DFT results

1. tin bismuth indium telluride SnBiInTe4 (R3m): rev-vdW-DF2 mass density 6.903 g/cm^3, mean distance to the closest neighbouring atom 3.066 Å, a-axis length 4.399 Å, c-axis lattice parameter 41.02 Å, ⟨dNN⟩ (In site, 6-fold coordination) 3.062 Å
2. GeSi3O8 (Cmmm): DFT (PBE) effective mass of electrons 0.41 m₀
3. C14 HfFe2, in the unit cell of TiFe2: SCAN DOS within ~0.4 eV of EF 0.614 states/eV per atom, spin polarisation near the Fermi level -9.25 %, maximum site-projected spin moment 2.082 μB
4. hafnium molybdenum sulfide HfMoS4, free-standing 2D crystal, in the unit cell of TiMoS4: DFT (PBE) DOS within ~0.2 eV of EF 0.505 states/eV per atom
5. tantalum niobium carbide Ta3NbC4 (C2/m): PET-OMat-S (machine-learned potential) (remark: without LO-TO splitting) top zone-centre optical mode 655 cm^-1
6. cobalt fluoride CoF2 (P42/mnm), (001) in-plane biaxial strain of -4.5%, no out-of-plane cell relaxation: DFT (PBEsol) (remark: doubtful) strain energy 43.09 meV/atom
7. lanthanum hafnium oxide La4Hf3O12 (R-3): DFT (PBE) ΔHf -3.5 eV atom⁻¹
8. arsenopyrite-type FeSbS: revTPSS calculated direct band gap 0.740 eV